With r²SCAN, we obtain for Bi7Ta3O18 [P1] a valence-band hole effective mass at an angle of 2° to a of 2.6 mₑ and a hole effective mass at 32° from the normal to the ac plane of 32 mₑ.
Calculations on Cs$_2$CrRhS$_4$ [C2/c] with r2SCAN+rVV10 yield a cesium 5p occupation number per atom of 6.0, a Cs 5p-band center vs. VBM (occupied states) of -8.83 eV, a chromium 3d occupation number per atom of 5.1, a Cr 3d-band center vs. VBM (occupied states) of -3.03 eV, a rhodium 4d occupation number per atom of 8.0 and a Rh 4d-band center vs. VBM (occupied states) of -2.94 eV.
With r²SCAN, we obtain for SrCaPdAu [Amm2] (remark: metallic, and in good metals electrons carry most of the heat) a Pugh's ductility index (B/G) of 2.21, a longitudinal speed of sound of 3.36 km s⁻¹, a transverse acoustic velocity of 1.79 km s⁻¹, an average speed of sound of 2.00 km s⁻¹, a T$_D$ of 200 K and a minimal lattice thermal conductivity (k$_{min}$) of 0.44 W m-1 K-1.
With r2SCAN+U, we obtain for monoclinic KFeBP2O8(OH) [P21/c, no. 14] an EFG tensor eigenvalue V$_{zz}$ for H of 4.28 ×10²¹ V/m², an electric field gradient asymmetry η at the hydrogen nucleus of 0.07, a H quadrupolar coupling constant C$_Q$ (absolute value) of 0.296 MHz, a highest H NQR frequency of 0.227 MHz, an EFG tensor eigenvalue V$_{zz}$ for B of -0.22 ×10²¹ V/m² and an electric field gradient asymmetry η at the boron nucleus of 0.68.